Task: estimate the r2SCAN meta-GGA result for Ru substituting for Ga in hexagonal GaN (charge +1).
Answer: on-site spring constant k$_{min}$ of ruthenium in the most compliant direction 17.5 eV/Å², on-site force constant of Ru along the intermediate principal axis 20.8 eV/Å² and on-site force constant of Ru along the stiffest direction 20.8 eV/Å²

Task: estimate the r²SCAN + harmonic transition-state theory result for O vacancy near the amorphous HfO$_2$/amorphous Al$_2$O$_3$ interface (1.9 Å into the amorphous HfO2 from interface 1, total charge +2, reaction: H in the O vacancy + H on a nearby anion → the vacancy + H2) (remark: one path at one site in one model; only H's modes are counted; no tunnelling; not checked against measurements).
Answer: reverse-rate isotope ratio, H over D, at T = 125 °C 2.4 and reverse-rate isotope ratio, H over D, at T = 400 °C 2.1

Q: What does LAK on r²SCAN geometries give for a Ga atom (neighbours O at 1.85, 1.91, 2.00, 2.01 and 2.06 Å; nearest metal In at 3.03 Å; 2.21 Å from the defect) at interstitial H (charge 0; as H on metal; nearest metals Zn at 1.8 Å, Ga at 2.2 Å, Zn at 2.4 Å, Zn at 2.6 Å and Ga at 2.7 Å) in amorphous InGaZnO$_4$ generated with a cooling rate of 3 K/ps (remark: a learned potential made the glass; the isotropic part lacks core polarization; this form is never the stable one in HSE06)?
A: The isotropic ⁶⁹Ga hyperfine interaction A$_{iso}$ is -87.1 MHz, the ⁶⁹Ga principal hyperfine coupling (smallest in magnitude) is -84.3 MHz, the ⁶⁹Ga hyperfine tensor eigenvalue of second-largest magnitude is -85.8 MHz and the gallium-69 principal hyperfine parameter A of largest magnitude is -91.1 MHz.

Q: What does r²SCAN+rVV10//rev-vdW-DF2 give for cleavage of bromine from surface-bound SiBr$_3$, with SiBr$_2$ and Br both staying adsorbed, on C54-TiSi$_2$(111) terminated by silicon (remark: not checked against measurements)?
A: The Δ$_r$E for separately adsorbed species is -0.07 eV.

Task: estimate the DFT-LDA result for Yb-substituted polar orthorhombic HfO$_2$ with Yb on 12.5% of cation sites and 3.12% of the O sites vacant to compensate it (stress-free, one quasi-random Hf28Yb4O62 cell, single domain, axis 1 the long one and 3 along the polarization as counted from fluorite) (remark: not checked against measurements).
Answer: d33 -1.7 pm/V, d31 3.6 pm/V, d32 -3.3 pm/V, d15 5.4 pm/V, d24 10.9 pm/V and effective d33,f of a film clamped by its substrate, along c -1.68 pm/V

Task: estimate the HSE06-D3(BJ)//r²SCAN+rVV10 result for the etch step (*Si)3SiH + HBr(g) → (*Si)3SiBr + H2(g) (HBr replacing H) on Si(111) with one H on each top Si atom (1.15 nm² cell) (remark: not checked against measurements).
Answer: pre-reaction adsorption energy, negative for a bound state -0.20 eV, ΔE$_r$ from isolated reactants to desorbed products -0.98 eV, reaction energy from the separated reactants to the adsorbed products, before desorption -1.04 eV and reaction energy of the product desorption step 0.05 eV

Q: What does HSE06 ΔSCF on r²SCAN+rVV10 geometries give for an N atom (bonded to 2 C) of intact adsorbed 1,2,4-triazole on hydroxylated monoclinic HfO$_2$($\bar{1}$11) surface (2.3 terminal OH/nm², 2.3 bridging OH/nm²) (coverage 0.76 per nm²) (remark: not checked against measurements)?
A: The core-level N 1s binding-energy shift (relative to N bonded to 2 C in gaseous triazole) is -0.60 eV.

Q: What does optB88-vdW//r²SCAN+rVV10 give for the reaction O-[C6H15Si]* + Ru(EtCp)2 → O-Ru(EtCp)* + [C6H15Si]EtCp (Ru(EtCp)2 = bis(ethylcyclopentadienyl)ruthenium) at a full inhibitor layer of butyl(dimethylamino)dimethylsilane (bound by SiMe2(nBu)(NMe2) + H* → SiC6H15* + C2H7N; 2.1 per nm²) on amorphous SiO$_2$ with 4.1 OH/nm² (1.45 nm² cell) (remark: not checked against measurements; from a constrained structure, not a true saddle; one patch of a glass that a learned potential made; the slab has a lower form)?
A: The E$_{TS}$ relative to the separated reactants is 3.20 eV and the energy barrier with respect to the adsorbed state is 4.18 eV.